Computed values

Si(001)-(2×1)-H surface with SB steps (unrebonded), reaction H* + H* → H2(g) (recombinative desorption) at two neighbouring atoms of a step's edge (Si-H and Ge-H), 4.73 nm² cell; transition-state theory on r²SCAN+rVV10 (remark: this method missed its lab check on barriers; a spin crossing wasn't calculated; a state with two lone dangling bonds may have a lower, spin-polarized form); log k (base 10, s⁻¹), 400 °C: -2.2; log k (base 10, s⁻¹), 600 °C: 1.6; log k (base 10, s⁻¹), 800 °C: 4.0; log k (base 10, s⁻¹), 1000 °C: 5.6
a-SiO2 with 4.1 OH/nm², reaction O-SiCl3* + H2O → O-SiCl2(OH)* + HCl (co-reactant's ligand exchange; following O-H* + SiCl4 → O-SiCl3* + HCl; the grafted Si is bonded to one O of the surface), 1.45 nm² cell; transition-state theory on r²SCAN+rVV10 (remark: this method missed its lab check on barriers; a higher saddle may lie on the way; one patch of a glass that a learned potential made); log10 of the rate constant in s⁻¹ from the adsorbed state at 300 °C: 5.0; log10 of the rate constant in s⁻¹ from the adsorbed state at 400 °C: 5.7
H-Si(111) surface with each top Si atom singly terminated, etch step (*Si)SiHCl2 → *SiH + SiCl2(g) (SiCl2 leaving), 1.15 nm² cell; transition-state theory on HSE06-D3(BJ)//r²SCAN+rVV10 with a CCSD(T) cluster correction (remark: r2SCAN+rVV10 missed its lab check on barriers); log10 of the first-order rate constant (s⁻¹) for crossing the reaction barrier at 25 °C: -22.4; log10 of the first-order rate constant (s⁻¹) for crossing the reaction barrier at 250 °C: -7.2; log10 of the first-order rate constant (s⁻¹) for crossing the reaction barrier at 600 °C: 0.9